Simulation summary

RPBE predicts that a two-dimensional (2D) nanosheet of ordered ZrTe₀.₅S₀.₅Se (remark: doubtful: it includes the strain energy of another functional's geometry) has a mixing enthalpy ΔH_mix with respect to ZrSSe and ZrTeSe in the same 2D structure of 4.376 meV/atom.
DFT-LDA gives CdSnBr4 in C2/m a volume of 29.5 A^3/atom.
DFT (PBE) predicts that a (100)-oriented LaLuS₃ surface in P2₁/m, No. 11 (6.9 Å film) has a calculated direct band gap of 2.377 eV.
MACE-MPA-0 (machine-learned potential) gives Sn₃Te₂ in P2₁/m, No. 11 a softest optical mode frequency at q = 0 (negative if unstable) of 13.89 cm^-1.
r2SCAN meta-GGA gives Li substituting for Zn (site 2 of 5) in HgZn5SeTe5 in P3m1 (1 in 15) (remark: doubtful: it includes the strain energy of another functional's geometry) a substitution energy E_sub of -0.81 eV.
PET-MAD-S 1.6 (machine-learned potential) gives C substituting for N in Cu4SnN4 in P-43m (1 in 16) a substitution energy E_sub of 1.06 eV.
PBE+D3(BJ) predicts that ZrTiS2Se2 in P-3m1 has a cell parameter a of 3.542 Å and a lattice parameter c of 11.52 Å.
DFT (PBE) predicts that fcc iridium has an electronic density of states near the Fermi level (within about 0.4 eV) of 0.941 states/eV per atom.